DFT results

Task: estimate the RPA@PBEsol result for tetragonal Hf2VRu (P4/mmm, no. 123) (remark: not the ground state; doubtful: it includes the strain energy of another functional's geometry).
Answer: formation energy -0.3 eV per atom

Q: What does mBEEF give for cubic Pt7Ni (Fm-3m, no. 225) (-1% uniaxial strain along [111])?
A: The net magnetic moment is 0.3 μB per atom.

Q: What does mTASK give for tetragonal gallium(III) sulfide (I41md, no. 109) (+1% uniaxial strain along [001])?
A: The hole mass (harmonic mean over directions) is 0.778 m_e.

Task: estimate the PBEsol result for orthorhombic BaGa4O7 (Pmn21, no. 31) (-1% biaxial strain in the (001) plane).
Answer: mean electron effective mass 0.33 electron masses

Task: estimate the MACE-MPA-0 (machine-learned potential) result for monoclinic Na4Y2ScInS8 (C2/m, no. 12).
Answer: volume 22 Å³ per atom

Q: What does PET-OMAD-S (machine-learned potential) give for orthorhombic YZn2Ga (Cmcm, no. 63)?
A: The volume is 18 Å³ per atom.

Task: estimate the PBEsol result for orthorhombic Ni8Zn5HgGe2 (Cmmm, no. 65) (+2.4% biaxial strain in the (001) plane).
Answer: density of states within about 0.4 eV of the Fermi level 0.486 states/eV per atom, energy relative to the unstrained cell 5.088 meV/atom and mean in-plane stress, positive in tension 3.621 GPa

Task: estimate the HSE06 result for tetragonal Fe2PtMnNi4 (P4/mmm, no. 123).
Answer: density of states within about 0.2 eV of the Fermi level 0.355 states/eV per atom, spin polarisation near the Fermi level -46.96 % and largest spin moment on one atom 3.752 μB

Q: What does PET-OMat-S (machine-learned potential) give for monoclinic Mg2Cd3ZnS6 (P2/m, no. 10) (-3% uniaxial strain along [001])?
A: The volume is 20 Å³ per atom.

Q: What does PBEsol give for monoclinic Ga4Al2N5P (Cm, no. 8) (at 2 GPa)?
A: The volume is 12 Å³ per atom.

Task: estimate the MS-PBEl result for monoclinic Pt2S2SeTe (Cm, no. 8) (remark: doubtful: it includes the strain energy of another functional's geometry).
Answer: formation energy -0.3 eV per atom

Task: estimate the r2SCAN result for orthorhombic Sb2STe2 (Imm2, no. 44) (on the lattice of In2STe2).
Answer: density of states within about 0.2 eV of the Fermi level 0.310 states/eV per atom

Task: estimate the vdW-DF-cx result for Cs2SnCl6 (I4/mmm) (started as P4/mnc) (remark: doubtful: it includes the strain energy of another functional's geometry).
Answer: formation energy -1.7 eV per atom

Task: estimate the PBEsol result for β-zinc pyrophosphate.
Answer: formation energy -2.1 eV per atom
As measured, Zn2P2O7 (C2/c) has a formation enthalpy of -600 kcal/mol (single crystal, 298.15 K).

Task: estimate the SevenNet-l3i5 (machine-learned potential) result for UCo2Ge2 (I4/mmm) (+0.8% biaxial strain in the (001) plane).
Answer: energy relative to the unstrained cell 0.903 meV/atom and mean in-plane stress, positive in tension 1.155 GPa

Task: estimate the r2SCAN result for Hf5Sc2N3 (R-3m) (on the lattice of Hf5Tl2N3).
Answer: density of states within about 0.2 eV of the Fermi level 0.593 states/eV per atom